Task: estimate the hybrid DFT (HSE06) result for the rhombohedral Co3Zn (10-10) surface (No. 166) (slab thickness = 4.3 Å).
Answer: WF 4.37 eV

Q: What does hybrid DFT (HSE06) give for the (110) surface of Ta3MnRu2 (P4/mmm) (6.4 Å film)?
A: The WF is 4.74 eV.

Q: What does DFT (PBEsol) give for the tetragonal Ga4V2Zr (101) surface (No. 139) (slab thickness = 12.0 Å)?
A: The WF is 4.67 eV.

Q: What does DFT (r2SCAN) give for the hexagonal Cr6Ge6Sc (10-11) surface (No. 191) (slab thickness = 7.6 Å) (remark: doubtful: the cells may be in different spin or electronic states, so their differences needn't come from the stated change)?
A: The WF is 4.57 eV.

Q: What does mBEEF give for a (110) film of TiRuRhZn (about 8 Å thick)?
A: The WF is 4.55 eV.

Q: What does HSEsol give for the tetragonal Rh3W2Zn (110) surface (No. 123) (slab thickness = 3.9 Å)?
A: The WF is 4.74 eV.

Q: What does r²SCAN+SOC give for the (100) surface of Pd7SnGe2 (I4/mmm) (6.0 Å film)?
A: The WF is 4.57 eV.

Q: What does r²SCAN+rVV10 give for the tetragonal Ni2Si3Ti (101) surface (No. 139) (slab thickness = 11.0 Å)?
A: The WF is 4.60 eV.

Task: estimate the DFT (r2SCAN) result for the (111) surface of Mg6Ga2N (Fm-3m) (9.9 Å film).
Answer: WF 3.78 eV

Task: estimate the DFT (PBEsol) result for the (101) surface of MgHf2Ir3 (P4/mmm) (12.0 Å film).
Answer: WF 3.80 eV

Task: estimate the DFT (PBEsol) result for the rhombohedral CGaV2 (11-20) surface (No. 160) (slab thickness = 7.2 Å).
Answer: WF 3.72 eV

Q: What does optB88-vdW give for the (11-20) surface of TiVN (P3m1) (5.8 Å film)?
A: The WF is 3.02 eV.